Computed values

ωB97M-V//ωB97X-D3(BJ) predicts that the gas-phase dissociative electron attachment e⁻ + CF2BrCF2Br → CF2BrCFBr⁻ (as loosely held pieces) + F (parent molecule: 1,2-dibromotetrafluoroethane) (remark: not checked against measurements) has a thermochemical threshold energy at 0 K of 1.99 eV.
PBE0-D3(BJ)//ωB97X-D3(BJ) gives the gas-phase dissociative electron attachment e⁻ + Si(allyl)H3 → Si(allyl)H2 + H⁻ (remark: not checked against measurements) a thermochemical threshold energy at 0 K of 3.10 eV.
B2GP-PLYP-D3(BJ)//ωB97X-D3(BJ) predicts that the gas-phase dissociative ionization e⁻ + BMe2(StBu) → BMe2⁺ + StBu + 2 e⁻ (remark: not checked against measurements) has a thermochemical threshold energy at 0 K of 10.44 eV.
r2SCAN-D4//ωB97X-D3(BJ) predicts that the gas-phase dissociative electron attachment e⁻ + GeMe(OH) → Ge(OH)⁻ + CH3 (remark: not checked against measurements) has a thermochemical threshold energy at 0 K of 1.86 eV.
PBE0-D3(BJ)//ωB97X-D3(BJ) gives the reaction SeCl(NCO)(g) + e⁻ → Se(NCO)⁻(g) + Cl(g) (remark: not checked against measurements) a thermochemical threshold energy at 0 K of 0.01 eV.
r2SCAN-D4//ωB97X-D3(BJ) predicts that the gas-phase dissociative ionization e⁻ + Al(iBu) → Al + iBu⁺ (rearranged) + 2 e⁻ (remark: not checked against measurements) has a thermochemical threshold energy at 0 K of 9.01 eV.
r2SCAN-D4//ωB97X-D3(BJ) gives the gas-phase dissociative ionization e⁻ + ZrCl3(Me-amd) → ZrCl3 + Me-amd⁺ (rearranged) + 2 e⁻ (Me-amd: N,N'-dimethylacetamidinato) (remark: not checked against measurements) a thermochemical threshold energy at 0 K of 12.80 eV.
CCSD(T)//ωB97X-D3(BJ) gives the gas-phase dissociative electron attachment e⁻ + SO(OH)2 → SO(OH)⁻ + OH (parent molecule: sulfurous acid) (remark: not checked against measurements) a thermochemical threshold energy at 0 K of 2.08 eV.
B2GP-PLYP-D3(BJ)//ωB97X-D3(BJ) gives the gas-phase dissociative ionization e⁻ + ZrH2F2 → ZrHF2⁺ + H + 2 e⁻ (remark: not checked against measurements) a thermochemical threshold energy at 0 K of 10.79 eV.
r2SCAN-D4//ωB97X-D3(BJ) gives the gas-phase dissociative ionization e⁻ + ZrCl(OMe)3 → ZrCl(OMe)2 + OCH3⁺ (rearranged) + 2 e⁻ (remark: not checked against measurements) a thermochemical threshold energy at 0 K of 12.11 eV.
B2GP-PLYP-D3(BJ)//ωB97X-D3(BJ) gives the reaction Hf(SH)(g) + e⁻ → Hf⁺(g) + SH(g) + 2e⁻ (remark: not checked against measurements; spin-contaminated; an atom's spin-orbit lowering may be too small; the neutral has a lower form) a thermochemical threshold energy at 0 K of 10.29 eV.
B2GP-PLYP-D3(BJ)//ωB97X-D3(BJ) predicts that the gas-phase dissociative ionization e⁻ + Te(SiMe3)F → Te(SiMe3) + F⁺ + 2 e⁻ (remark: not checked against measurements) has a thermochemical threshold energy at 0 K of 20.73 eV.
CCSD(T)//ωB97X-D3(BJ) predicts that RhBr(CO)2⁻ formation through loss of neutral CO in DEA to gaseous RhBr(CO)3 (remark: not checked against measurements) has a thermochemical threshold energy at 0 K of -0.99 eV.
B2GP-PLYP-D3(BJ)//ωB97X-D3(BJ) gives the gas-phase dissociative ionization e⁻ + AlH3(NH3) → AlH3⁺ + NH3 + 2 e⁻ (remark: not checked against measurements) a thermochemical threshold energy at 0 K of 11.44 eV.
CCSD(T)//ωB97X-D3(BJ) predicts that the dissociation of an isolated ClO2 molecule into ClO and O⁻ upon capture of a free electron (remark: not checked against measurements) has a thermochemical threshold energy at 0 K of 1.03 eV.
ωB97M-V//ωB97X-D3(BJ) gives the gas-phase dissociative ionization e⁻ + Zn(NEt2)2 → Zn(NEt2)⁺ + NEt2 + 2 e⁻ (remark: not checked against measurements) a thermochemical threshold energy at 0 K of 10.25 eV.
B2GP-PLYP-D3(BJ)//ωB97X-D3(BJ) predicts that the gas-phase dissociative electron attachment e⁻ + PhEt → C8H9 (SMILES C[CH]c1ccccc1) + H⁻ (parent molecule: ethylbenzene) (remark: not checked against measurements; spin-contaminated) has a thermochemical threshold energy at 0 K of 3.26 eV.
B2GP-PLYP-D3(BJ)//ωB97X-D3(BJ) gives the gas-phase dissociative electron attachment e⁻ + SnF(NH2)3 → SnF(NH2)2 + NH2⁻ (remark: not checked against measurements) a thermochemical threshold energy at 0 K of 2.42 eV.
r2SCAN-D4//ωB97X-D3(BJ) predicts that the gas-phase dissociative ionization e⁻ + GaCl2(NEt2) → GaCl2⁺ + NEt2 + 2 e⁻ (remark: not checked against measurements) has a thermochemical threshold energy at 0 K of 11.14 eV.
r2SCAN-D4//ωB97X-D3(BJ) predicts that the gas-phase dissociative ionization e⁻ + GaMeI2 → GaMeI + I⁺ + 2 e⁻ (remark: not checked against measurements) has a thermochemical threshold energy at 0 K of 13.43 eV.
ωB97M-V//ωB97X-D3(BJ) predicts that the gas-phase ion-pair formation e⁻ + TiF4(OMe2) → TiF4⁻ + Me2O⁺ + e⁻ (remark: not checked against measurements) has a thermochemical threshold energy at 0 K of 8.61 eV.
PBE0-D3(BJ)//ωB97X-D3(BJ) gives dissociative attachment of an electron to an isolated C2F5CH2OH molecule to give atomic hydrogen and the rearranged anion CF3CF2CHOH⁻ (parent molecule: 2,2,3,3,3-pentafluoro-1-propanol) (remark: not checked against measurements) a thermochemical threshold energy at 0 K of 0.31 eV.
B2GP-PLYP-D3(BJ)//ωB97X-D3(BJ) gives the dissociation of an isolated RuOCl4 molecule into RuCl4 and O⁻ upon capture of a free electron (remark: not checked against measurements; a ground state's spin is unsure) a thermochemical threshold energy at 0 K of 2.47 eV.
ωB97M-V//ωB97X-D3(BJ) gives the gas-phase dissociative electron attachment e⁻ + Sb(OEt) → Sb⁻ + OEt (remark: not checked against measurements; a structure keeps a stray imaginary mode) a thermochemical threshold energy at 0 K of 1.38 eV.